First-principles data

crystal & case & functional & Ge-N bond distance (bond to the leaving group) [Å] & magnitude of the unstable-mode frequency [cm⁻¹] \\
\hline
the second transition state in the aqueous cleavage of the Ge-N bond of GeF3-NHGe(OH)3 (a cluster model of the oxidised surface of a nitride of Ge) by water & 3 further explicit waters, in pure water, associative path; at this point: H transfer & B3LYP-D4/C-PCM & 1.816 & 375 \\